Simulation summary

Task: estimate the HSE result for interstitial H near the interface of Al2O3 on As-terminated GaAs(001) (7.3 Å into the GaAs from interface 2, the lower As-terminated (001) face of GaAs against Al2O3, bonded to 1 As + 1 Ga at charge +1, bonded to 1 Ga at charge -1) (remark: one site in one model; this method missed its lab check).
Answer: isotropic As-75 hyperfine coupling of the atom with the most spin (charge state 0) 422.3 MHz